First-principles data

crystal	space group	system	theory	result
AlGa3Sb3As	Cm	-	r2SCAN	ρ 5.125 g/cm3; ⟨d_NN⟩ 2.559 angstrom; a 14.13 angstrom; lattice parameter b 4.269 angstrom; c 7.383 angstrom; lattice parameter β (conventional cell) 100.1 degrees
hafnium vanadium sulfide HfVS4	No. 12	AFM stacking of FM (110) layers	PBE+D3(BJ)	ρ 5.275 g/cm3; ⟨d_NN⟩ 2.405 angstrom
Mo4Se7S	No. 8	-	PBE+D3(BJ)	ρ 6.897 g/cm3; ⟨d_NN⟩ 2.495 angstrom; a 25.95 angstrom; lattice parameter b 3.261 angstrom; c 5.647 angstrom; lattice parameter β (conventional cell) 102.6 degrees
CoSbH3	No. 63	-	rev-vdW-DF2	ρ 5.671 g/cm3; ⟨d_NN⟩ 1.476 angstrom; a 3.246 angstrom; c 4.870 angstrom; average distance from the Sb site to its 3 nearest neighbors 2.410 angstrom